First-principles data

We ran HISS on a near-interface oxygen vacancy in the a-HfO2/a-In2O3 stack with 2 Al substituted for 2 Hf next to the vacancy (1.0 Å into the amorphous HfO2 from interface 1) (remark: one site in one model; shallow levels aren't counted) and found that its q(EF = E_VBM), a-In2O3 is 2 e and its charge state of lowest formation energy at the conduction band minimum of amorphous In2O3 is 0.00 e. We ran r²SCAN-D4/SMD//B3LYP-D4 on the formation of P(O)(OH)2(OIn(OH)2(H2O)) and SbH3 from H3PO4 and In(OH)2(SbH2)(H2O) in water (undissociated molecules at 1 mol/L in pure water, no explicit solvent) (remark: checked against only a few measurements) and found that its free-energy change ΔG from reactants to products at 25 °C is 11.3 kJ/mol. We ran HSE06-D3(BJ)//r²SCAN+rVV10 on the etch step (*Si)3SiH + Br2(g) → (*Si)2SiHBr + *SiBr (Br2 breaking the Si-Si back bond) on Si(111) with one H on each top Si atom (1.15 nm² cell) (remark: r2SCAN+rVV10 missed its lab check on barriers; a lower path may exist) and found that its energy barrier from the adsorbed state is 1.04 eV, its energy of the transition state relative to the isolated reactants is 0.68 eV and its max_(i<j) (Ej − Ei) along the reaction path is 1.04 eV. When a shorted capacitor of polar (Pca21) Hf0.5Zr0.5O2 (001) between W-ended WN(0001) electrodes (8 cation planes thick, ordered alloy, NiAs-type WN strained to fit the film, abrupt single-domain model, polarization counted from cubic fluorite, planes counted from the interface that the polarization points away from) is calculated with r²SCAN+rVV10 (remark: not checked against measurements; the electrode is strained by up to 7.2%), the Bader charge averaged over the cations in cation plane 1 is 2.50 e, the Bader charge averaged over the cations in cation plane 2 is 2.66 e, the Bader charge averaged over the cations in cation plane 3 is 2.67 e, the Bader charge averaged over the cations in cation plane 4 is 2.67 e, the Bader charge averaged over the cations in cation plane 5 is 2.67 e and the Bader charge averaged over the cations in cation plane 6 is 2.67 e. We ran r2SCAN on RuAl [Pm-3m] (remark: not checked against measurements) and found that its area-normalized bulk ballistic conductance G_bal/A along [1-10] at 300 K is 1.36 ×10¹⁵ S/m². When H/Ti(0001) (single adatom) is calculated with PBEsol (remark: the program warned about an electronic state), the closest Ti separation at the energetically most favourable adsorption site is 1.95 Å, the vertical distance above the outermost atom of the clean surface, at the minimum-energy site is 1.11 Å, the adatom local spin magnetic moment, magnitude, by Hirshfeld analysis at the energetically most favourable site is 0.01 μ_B and the hcp−fcc hollow-site energy difference is -0.020 eV. We ran TASK on a Si dangling bond (backed by three Si, a centre of the Pb family) with B in place of the Si near the interface of SiO2/Si(001) interface (model 3) (0.9 Å into the Si from interface 1) (remark: one site in one model; the same calculation in HSE06 missed its lab check) and found that its 0/-1 trap level above the silicon valence band edge is 0.89 eV. When the reaction benzaldehyde → C7H6O* (in which the surface's Si-N bond parts) on amorphous Si3N4 with 4.3 NH2 and 4.3 NH per nm² (1.16 nm² cell, gas at 10 Pa) is calculated with transition-state theory on r²SCAN+rVV10 (remark: this method missed its lab check on sticking probabilities; its edge-sharing tetrahedra may be unusually reactive; one patch of a glass that a learned potential made; the slab has a lower form), the Arrhenius activation energy of the reaction from the adsorbed state at 250 °C is 1.17 eV, the lg(A/s⁻¹) for the forward reaction of the adsorbed reactant, T = 250 °C is 11.1, the log10 of the forward rate constant from the adsorbed state (s⁻¹) at 250 °C is -0.2, the log10 of the reverse rate constant in s⁻¹ at 250 °C is -2.7 and the log10 of the forward rate per site in s⁻¹ at 250 °C, ignoring the reverse reaction is -6.1. When O-deficient, Sr-doped monoclinic HfO2 (P21/c), 3.12% of cation sites holding Sr and 1.56% of O sites empty for charge neutrality (clamped to the polar phase's (111) plane at +3% biaxial strain, in its own lowest orientation, one quasi-random Hf31SrO63 cell) is calculated with LDA (remark: not checked against measurements), the smallest pseudocubic lattice constant is 4.922 Å, the intermediate edge length of the pseudocubic cell is 5.090 Å and the longest pseudocubic lattice parameter is 5.290 Å. We ran r²SCAN with semicore states on an O atom (bonded to 2 Ga and 1 Zn at 1.83 to 1.99 Å) in underdense amorphous InGaZnO4 of density 5.53 g/cm³ (defect-free, quenched sample 4) (remark: such values missed their lab check; a learned potential made the glass) and found that its ¹⁷O quadrupole coupling constant (C_Q) is 5.70 MHz. We ran B3LYP-D4/C-PCM on the first intermediate in the aqueous cleavage of the Si-N bond of SiF2-NH in the ring SiF2NH(SiH2NH)2 (a cluster model of silicon nitride) by F⁻ (3 further explicit waters, etchant at 1 mol/L, associative path; at this point: adduct) and found that its internuclear distance of the scissile Si–N bond to the leaving group is 1.792 Å, its new Si–O bond length is 1.672 Å and its angle of the new bond relative to the bond to the leaving group is 121 degrees. We ran rev-vdW-DF2//r²SCAN+rVV10 on bis(cyclopentadienyl)ruthenium adsorbed on a full inhibitor layer of butylphosphonic acid (bound by BuPO3H2 + OH* → PC4H10O3* + H2O; 0.7 per nm²) on methylated amorphous SiO2 with 2.8 Si-CH3/nm² and 1.4 OH/nm² (model of SiOCH) (1.45 nm² cell) (remark: not checked against measurements; one patch of a glass that a learned potential made; the slab may have a lower form) and found that its molecular ΔE_ads (negative for binding) is -0.67 eV. We ran B2GP-PLYP-D3(BJ)//ωB97X-D3(BJ) on the reaction AsH2Br(g) + e⁻ → AsHBr(g) + H⁻(g) (remark: not checked against measurements) and found that its minimum energy thermochemically required for the reaction at 0 K is 2.33 eV. We ran rev-vdW-DF2 on Ru(PhEt)(chd) adsorbed on Ru(0001) precovered with 3.8 NH per nm² (1.59 nm² cell, PhEt: ethylbenzene, chd: 1,3-cyclohexadiene) and found that its net Bader charge of the adsorbate is -0.19 e, its work function change upon adsorption, ΔΦ is -0.63 eV and its highest adsorbate normal-mode frequency (harmonic approximation) is 3105 cm-1. When an O atom (bonded to 1 In and 3 Zn; 3.39 Å from the defect) at an O vacancy holding one H (charge -1; as H on metal; the missing O was bonded to 1 In and 3 Zn; nearest metals Zn at 2.0 Å, Zn at 2.1 Å, Zn at 2.4 Å, In at 2.5 Å and Zn at 3.1 Å) in amorphous In-Zn-O with In:Zn = 1:3 is calculated with LAK on r²SCAN geometries (remark: such values missed their lab check; a learned potential made the glass; it may ionize in a larger cell; metals trap two of the electrons, and in HSE06 such forms are almost never as stable as charge +1; includes a lasting rearrangement of the glass), the ¹⁷O quadrupole coupling constant (C_Q) is 2.05 MHz. We ran r²SCAN+rVV10 on brookite TiO2 with 2 Ti replaced by Sn in a cell of 8 formula units (one quasi-random cell, stress-free) (remark: this method missed its lab check; these methods wrongly put other TiO2 phases below rutile; the brookite cell's phonons weren't tested) and found that its ΔE vs. rutile is 26.4 meV per formula unit. We ran rev-vdW-DF2 on AA-stacked bilayer WSe2 (parallel, AbA AbA) (under a vertical pressure of 4 GPa, sites lettered from the bottom, anions in capitals) (remark: not checked against measurements; sensitive to the choice of valence shells) and found that its H − H(AbA BcB) is 210.35 meV per unit cell and its interlayer gap Δz between the interfacial atomic planes is 3.418 Å. We ran B3LYP-D4/C-PCM with no outer waters on [RuF6]3− in water (octahedral, doublet) and found that its zero-point energy (ZPE) is 24.2 kJ/mol, its harmonic vibrational wavenumber of the in-phase Ru–ligand stretch is 474 cm-1 and its CN_Ru is 6. We ran ωB97M-V//ωB97X-D3(BJ) on the reaction of Rh(CH2CHCH2)(CO)2 with SiH4 to form Rh(SiH3)(CO)2 and CH3CHCH2 in the gas phase (remark: not checked against measurements) and found that its H(TS) − ΣH(isolated starting reactants) at 298 K for step 1 of 2 on the singlet path is 23.7 kJ/mol. We ran optB88-vdW//rev-vdW-DF2 on F-precovered Mo(110) (7.1 × 10¹⁴ F cm⁻²): H2* → 2 H* (1.12 nm² cell) (remark: the same calculation in rev-vdW-DF2 missed its lab check on clean surfaces' barriers; the saddle has no imaginary mode on a rigid slab; the saddle is mainly another motion than the bond's breaking) and found that its Ea,rev (from separately adsorbed products) is 0.83 eV, its transition-state energy referenced to the vapor-phase reactant is 0.04 eV and its change in apparent activation energy relative to the clean surface, both measured from the gas phase is 0.30 eV. We ran PBEsol on Pca2_1 ZrO2:(La,Al) with 6.25% La and 6.25% Al on the cation sublattice and 3.12% charge-compensating V_O on the O sublattice (stress-free, one quasi-random Zr28La2Al2O62 cell, single domain, axis 1 the long one and 3 along the polarization as counted from fluorite) (remark: not checked against measurements; the polar phase is strongly distorted) and found that its stiffness coefficient C44 is 56 GPa, its stiffness coefficient C55 is 48 GPa and its stiffness coefficient C66 is 75 GPa. We ran PBEsol ΔSCF on HSE06+D3(BJ) geometries on an O atom (bonded to 1 S at 1.57 Å and 1 Si at 1.69 Å with an angle of 148°; 0.0 Å from the defect's centre; 0.3 Å into the amorphous SiO2 from the interface) at an O dangling bond (backed by one Si) (charge +1; 0.3 Å into the amorphous SiO2 from the interface) in a stack of a-SiO2 on monolayer MoS2 (remark: atoms' shifts narrowly missed their lab check; one small model of the interface; atoms move off their sites) and found that its O 1s binding energy shift relative to the average inside the defect-free amorphous SiO2 is 0.70 eV, its initial-state part of ΔEB(O 1s) w.r.t. the mean EB of interior sites in amorphous SiO2 with the defect absent is 2.34 eV and its final-state contribution to the O 1s core-level shift relative to the mean line inside defect-free amorphous SiO2 is -1.64 eV. When the unimolecular decomposition of BeH2(g) to BeH(g) and H(g) is calculated with r²SCAN-D4//ωB97X-D3(BJ) (remark: not checked against measurements), the dissociation energy at 0 K is 3.77 eV. We ran LAK on r²SCAN geometries on an In atom (bonded to 5 O; 3.90 Å from the defect) at an O vacancy (charge +2; the missing O was bonded to 2 In and 2 Zn; nearest metals In at 2.0 Å, Zn at 2.4 Å, In at 2.5 Å, Zn at 3.2 Å and Zn at 3.3 Å) in amorphous In-Ga-Zn-O (In:Ga:Zn = 1:1:2) (remark: such values missed their lab check, which had only other elements; a learned potential made the glass; includes a lasting rearrangement of the glass) and found that its ¹¹⁵In quadrupolar coupling constant C_Q is -331 MHz.